DFT results

* dissociation of adsorbed O₃ into adsorbed O₂ and O on Cl-precovered Ru(0001) (5.9 Cl atoms per nm²), surface cell area 1.02 nm²: rev-vdW-DF2 (remark: not checked against measurements; an adsorbed state may be short-lived; it may split as it lands) Δ_rE for separately adsorbed species -2.83 eV
* reaction Sc(CH3C(O)CHC(CH2)O)(acac)2* → Sc(acac)2* + CH3C(O)CHC(CH2)O* on Sc/Si-terminated ScSi(010) (axes c < a < b), acac: acetylacetonate: r2SCAN+rVV10//rev-vdW-DF2 (remark: this method puts whole depositions too far uphill) Δ_rE for separately adsorbed species -0.99 eV
* CCHCHCHC* dissociation to CCHCHCC* and H* on the Al/Ir-terminated IrAl(110) surface at a preadsorbed Al coverage of 15.6 nm⁻², surface cell area 1.02 nm²: r2SCAN+rVV10//rev-vdW-DF2 (remark: not checked against measurements; the surface itself rearranges) Δ_rE for separately adsorbed species 0.72 eV
* the reaction CH3CH2CH3* → CH3CHCH3* + H* on Ni/Si-terminated NiSi(010) (axes b < a < c): r2SCAN+rVV10//rev-vdW-DF2 (remark: not checked against measurements) Δ_rE for separately adsorbed species -0.78 eV